Simulation summary

Calculations on Ti$_{2}$ZrPb$_{3}$O$_{9}$ in P4/mmm, No. 123 with GGA-PBE yield an average electron effective mass of 0.74 mₑ. Calculations on CdAl$_{2}$S$_{4}$ (cadmium thioaluminate) in Fd-3m, No. 227 (with the lattice vectors of ZnAl$_{2}$S$_{4}$) with WC yield an average electron effective mass of 0.45 mₑ. Calculations on ordered Ga$_{1.5}$Al$_{0.5}$O$_{3}$ in Cm, No. 8 (+1% biaxial strain parallel to (100)) with GGA-PBE yield an average electron effective mass of 0.26 mₑ. With SCC-DFTB (tight binding), we obtain for C (carbon) in Ia-3, No. 206 (+2.4% biaxial strain parallel to (110)) an average electron effective mass of 0.53 mₑ. Measurements on unstrained C (diamond, Fd-3m) find an electron mass of 0.386 m_e (single crystal, conductivity, time-resolved cyclotron resonance). Calculations on hexagonal lanthanum(III) oxide in P-3m1, No. 164 (+2% uniaxial deformation along [1-100], cell otherwise fixed) with GGA-PBE (remark: doubtful) yield an average electron effective mass of 1.56 mₑ. With r²SCAN, we obtain for Ga6AlP2As5 in R3m (+2% uniaxial strain along [0001]) an average electron effective mass of 0.08 mₑ. With LDA, we obtain for Al$_{2}$InSc$_{3}$N$_{6}$ in Cm, No. 8 (+1.5% biaxial strain parallel to (001)) (remark: doubtful) an average electron effective mass of 0.49 mₑ. With GGA-PBEsol, we obtain for Mg2Pb3S4Se in Imm2 an average electron effective mass of 0.26 mₑ. With LDA, we obtain for ordered In$_{0.5}$Ga$_{0.5}$P$_{0.75}$As$_{0.25}$ in Pmm2, No. 25 an average electron effective mass of 0.05 mₑ. Calculations on CuAgCl$_{2}$ in P3m1, No. 156 (+2.4% biaxial strain parallel to (0001)) with AM05 yield an average electron effective mass of 0.27 mₑ. With PBE+D3(BJ), we obtain for BiSeI (bismuth selenoiodide) in Pnma, No. 62 (-0.8% [010] uniaxial strain) an average electron effective mass of 0.26 mₑ. Calculations on Hf$_{3}$Sr$_{4}$O$_{10}$ in I4/mmm, No. 139 with GGA-PBEsol yield an average electron effective mass of 0.50 mₑ. Calculations on Sn5CdO6 in Cm with PBE+D3(BJ) yield an average electron effective mass of 0.27 mₑ. Calculations on H$_{12}$CuGeN$_{2}$O$_{6}$ in P-1, No. 2 with rev-vdW-DF2 yield an average electron effective mass of 2.92 mₑ. With GGA-PBE, we obtain for Tl$_{3}$SbO$_{3}$ in R3m, No. 160 an average electron effective mass of 0.60 mₑ. With PBEsol+D3(BJ), we obtain for Ba$_{2}$CsPBr$_{2}$ in P-6m2, No. 187 an average electron effective mass of 0.38 mₑ.